First-principles data

Within r2SCAN, the Lomer edge dislocation in C (space group Fd-3m) (Burgers vector 1/2⟨110⟩, line along ⟨110⟩, glide plane (001), core structure: 5/7 ring, dipole array with cores 12 Å apart) (remark: not checked against measurements; the crystal between the cell's cores is strongly sheared) is found to have a minimum C-C bond length in the core of 1.44 Å and a maximum C–C bond length at the dislocation core of 1.79 Å.